First-principles data

HSE06 predicts that an iron dopant on a boron site in cubic boron nitride (charge -1, spin 2, about D2d symmetry, nucleus: B with 4 N at 1.51 to 1.59 Å, 2.59 Å from the atom with the most spin, mean of 4 alike) has a ¹¹B quadrupolar coupling constant C_Q of -0.56 MHz, an EFG asymmetry parameter η of 0.50, a Voronoi spin population of the atom of 0.015 electrons, a l = 0 projected spin population in the atom's PAW sphere of 0.002 electrons and a PAW-sphere p spin population of the atom of 0.003 electrons. HSE06 gives the boron-boron pair (B_C–B_C) in 3C-carborundum in F-43m (3C polytype, charge -1, spin 1/2, about C2v symmetry, nucleus: B with 4 Si at 1.92 to 1.97 Å, part of the defect and with the most spin, mean of 2 alike) a ¹¹B quadrupolar coupling constant C_Q of 1.47 MHz, an EFG asymmetry parameter η of 0.21, a Voronoi spin population of the atom of 0.240 electrons, a l = 0 projected spin population in the atom's PAW sphere of 0.010 electrons and a PAW-sphere p spin population of the atom of 0.140 electrons.